{"formula": "(0001) face of beta-Si3N4 carrying 6.0 OH and 6.0 NH groups per square nanometer", "case": "etch step (*N)2(*NH)Si(OH) + H2O(g) → (*N)(*NH)Si(OH)2 + *NH (H2O breaking the Si-N back bond (to *N), with a neighbouring group of the surface as the proton's relay), 1.50 nm² surface cell", "xc": "r²SCAN+rVV10", "remark": "not checked against measurements; the surface is metastable, as it has a lower form", "pre-reaction adsorption energy (negative = favorable) [eV]": -0.64, "product energy relative to the separated reactants [eV]": 0.65, "reaction energy from separated reactants to product at the most favorable site found [eV]": -0.04}
{"formula": "pristine rutile SnO2(110)", "case": "ligand transfer O* + CF4 → O-CF3* + F*, which hands F to a top Sn atom (originally bonded to 5 O), 1.29 nm² surface cell", "xc": "HSE06-D3(BJ)//r²SCAN+rVV10", "remark": "not checked against measurements; sensitive to the slab's thickness", "pre-reaction adsorption energy, negative for a bound state [eV]": -0.32, "reaction energy relative to the separated reactants [eV]": -1.91}